Computed values

TiS₂C₂N₂Cl₂ [P1̄] was studied in r2SCAN+rVV10, where its volume equals 19.8 Å³ per atom.
Within DFT (r2SCAN), KNiSe2 [R-3m] is found to have a width of the clear window above the lowest plasmon of 0.00 eV, a width of the hyperbolic range of photon energy of 0.21 eV, a chroma C* of 12, a lightness L* of 70, a redness a* of -6 and a yellowness b* of 11.
Within hybrid DFT (HSE06), cadmium metaarsenate [P3̄1m] is found to have a net moment of 0.00 μB per atom.
Within DFT (r2SCAN), CaSbI2 [P-3m1] is found to have a calculated Kane energy of the transition across the least direct gap of 0.11 eV.